DFT results

With r2SCAN shifted to the HSE06 gap, we obtain for CaPbAc2O6 in P21/c a direct absorption edge (α = 1 μm⁻¹) of 4.27 eV, a computed offset of the absorption onset above the band gap of 0.45 eV, a direct absorption edge (α = 10 μm⁻¹) of 4.50 eV, a direct absorption coefficient at 589 nm of 0.00 per μm and a maximum theoretical PV efficiency for a 0.5-micrometer-thick absorber (direct absorption only) of 0.0 %.

Calculations on BiF$_{3}$ (bismuth fluoride) in P6$_{3}$/mmc with r2SCAN shifted to the HSE06 gap + spin-orbit coupling yield a direct absorption edge (α = 1 μm⁻¹) of 5.70 eV, a computed offset of the absorption onset above the band gap of 0.01 eV, a direct absorption edge (α = 10 μm⁻¹) of 5.70 eV, a direct absorption coefficient at 589 nm of 0.00 per μm and a maximum theoretical PV efficiency for a 0.5-micrometer-thick absorber (direct absorption only) of 0.0 %.

With r2SCAN shifted to the HSE06 gap, we obtain for Na$_{2}$Nb$_{2}$O$_{5}$Cl$_{2}$ in I4/mmm a direct absorption edge (α = 1 μm⁻¹) of 3.79 eV, a computed offset of the absorption onset above the band gap of 0.91 eV, a direct absorption edge (α = 10 μm⁻¹) of 4.03 eV, a direct absorption coefficient at 589 nm of 0.00 per μm and a maximum theoretical PV efficiency for a 0.5-micrometer-thick absorber (direct absorption only) of 0.3 %.

With r2SCAN+rVV10 shifted to the HSE06 gap, we obtain for C14H10N2O6V in P-1 a direct absorption edge (α = 1 μm⁻¹) of 3.56 eV, a computed offset of the absorption onset above the band gap of 0.18 eV, a direct absorption edge (α = 10 μm⁻¹) of 4.75 eV, a direct absorption coefficient at 589 nm of 0.00 per μm and a maximum theoretical PV efficiency for a 0.5-micrometer-thick absorber (direct absorption only) of 1.0 %.